DFT results

Calculations on Zn4SeS2Te [Cm] (+3.6% [100] uniaxial strain) with DFT (r2SCAN) (remark: without LO-TO splitting) yield a highest zone-center phonon of 285 cm⁻¹.
With r2SCAN+rVV10+SOC, we obtain for Ru2Al3 [I4/mmm] (+1% uniaxial strain along [100]) a density of states within about 0.2 eV of the Fermi level of 0.245 states/eV per atom, an energy relative to the unstrained cell of 1.158 meV/atom and a uniaxial stress, positive in tension of 2.759 GPa.
Calculations on Zr3C2 [R-3m] (lattice fixed to that of Ta3C2) with LDA (VWN) yield a density of states within about 0.2 eV of the Fermi level of 0.429 states/eV per atom.
With MS2, we obtain for K2SnTaO6 [Fm-3m] a formation energy of -2.16 eV per atom.
Calculations on Sn2S3Se [Imm2] with mBEEF yield a calculated smallest direct gap of 1.219 eV.
Calculations on V4Au [I4/m] with DFT (PBEsol) yield a lowest optical phonon at the zone centre (negative if imaginary) of 142.4 cm⁻¹.
Calculations on AlBAs2 [P-4m2] (biaxial ε∥ = -3%, (100) plane) with WC yield a volume of 17.2 Å³ per atom.
With DFT (PBEsol), we obtain for V4AuSiC2 [P-6m2] a formation energy of -0.54 eV per atom.
With PET-MAD-S 1.6+D3(BJ) (machine-learned potential), we obtain for HfTi3Si2C6 [P3m1] a bulk modulus of 169 GPa.
With mBEEF, we obtain for Hg4BeS4Se [R3m] an electron effective mass of 0.05 electron masses.
Calculations on TiFe3Al2 [P4/mmm] with PBEsol+SOC yield a magnetic moment of 0.22 μB per atom.
With DFT (r2SCAN), we obtain for LaPdGe2Si [I4mm] a lowest optical phonon at the zone centre (negative if imaginary) of 95.31 cm⁻¹.